DFT results

| Crystal | Space group | System | Functional | Remark | Result |
|---|---|---|---|---|---|
| WRh3Al2 | P4/mmm | (101) surface, 11.0 Å film | r2SCAN | - | surface formation energy 2.6 J m⁻² |
| ordered In0.2Al0.8P0.8As0.2 (100) surface | Imm2, no. 44 | 7.9 Å thick film | HSEsol+SOC | - | ionization potential 5.9 eV |
| La2FeAlO6 | I4/m | Zn substituting for Fe, 1 in 4 | r2SCAN | not the ground state | lattice constant a 5.450 angstrom; unit cell dimension c 7.741 angstrom; average distance from the dopant site to its 6 nearest neighbors 2.057 angstrom; volumetric strain based on volume per atom -0.146 % |
| Ge2BiInTe5 | P3m1 | - | SCAN+rVV10 | - | D(E) averaged from about 0.4 eV below to about 0.4 eV above E_F 0.290 states/eV per atom |